First-principles data

Within r2SCAN+U, a random solid solution of GdxY1−xVO3 (x = 0.75) (#62) is found to have an average Gd–O bond length of 2.45 angstrom and an average Y–O bond length of 2.43 angstrom.
Within r2SCAN with HSE06 band edges, CsCa(N3)3·H2O (#2) (remark: only lower bounds) is found to have a p-type doping limit above the VBM of 2.99 eV and an n-type pinning energy below the conduction band minimum of 2.09 eV.